Computed values

[r²SCAN] CdSO3 in R-3: elastic constant (C15) = 2.2 GPa
[r²SCAN] tetragonal MnPd5Au2 in I4/mmm, tetragonal: states at the Fermi level = 0.58 per eV per atom
[r²SCAN] CrCo2Pd6 in Fmmm: field gradient Vzz (Cr) = 0.48 ×10²¹ V/m², field gradient's asymmetry (Cr) = 0.02, quadrupole coupling size (Cr) = 1.73 MHz, highest NQR line (Cr) = 0.867 MHz, field gradient Vzz (Co) = -3.72 ×10²¹ V/m², field gradient's asymmetry (Co) = 0.41
[r²SCAN] orthorhombic HfNb in Imma, orthorhombic: absorption of a small sphere in water (400 to 700 nm) = 15 μm²/μm³, absorption of a small sphere in water (700 to 1350 nm) = 4.3 μm²/μm³
[r²SCAN+rVV10] monoclinic Cs2HgUCl6 in P2_1/m, monoclinic: energy above hull = 82 meV/atom, cohesive energy = 3.68 eV/atom, density = 4.27 g/cm³, formation energy with spin-orbit coupling = -2.051 eV/atom
[r²SCAN] tetragonal Mg2IrGe2 in P4/mbm, tetragonal: colour CIELAB (L*) = 72, colour CIELAB (a*) = 0.00, colour CIELAB (b*) = -1, colour CIELAB (C*) = 1
[r²SCAN] tetragonal Sr2AuZn4Si3 in P-4m2, tetragonal: states at the Fermi level = 0.27 per eV per atom
[r²SCAN] rhombohedral Ba3Au2Al7 in R-3m, rhombohedral: permittivity at 633 nm (ε1) = -6.1, permittivity at 633 nm (ε2) = 19
[HSE] trigonal AcAlOsO6 in P312, trigonal: theoretical band gap = 1.6 eV
[r²SCAN+rVV10] orthorhombic Cs3TlTe4 in Immm, orthorhombic: volume = 50 Å³/atom
[r²SCAN shifted to the HSE06 gap] rhombohedral Fr2Cu3SnF12 in R-3m, rhombohedral: onset of direct absorption at 1 per μm = 5.04 eV, theoretical onset above band gap = 0.38 eV, onset of direct absorption at 10 per μm = 5.70 eV, direct absorption at 589 nm = 0.00 per μm, efficiency of an ideal solar cell 0.5 μm thick by direct absorption = 0.0 %
[r²SCAN] Y10Sn4C3 in I4/mmm: bulk modulus = 79 GPa
[r²SCAN] tetragonal Ni8Bi8SI in P4, tetragonal: permittivity at 633 nm (ε1) = 8.6, permittivity at 633 nm (ε2) = 17
[r²SCAN+rVV10] tetragonal Cs2PbCl2F2 in I4/mmm, tetragonal: theoretical band gap = 3.7 eV
[r²SCAN+rVV10] tetragonal La2CuBi4 in P-4m2, tetragonal: wavelength (dip in reflectance) = 580 nm, reflectance (dip in reflectance) = 41 %
[r²SCAN+rVV10] monoclinic CrTi4Te8 in C2/m, monoclinic: site moments (Cr) = 3.49 μB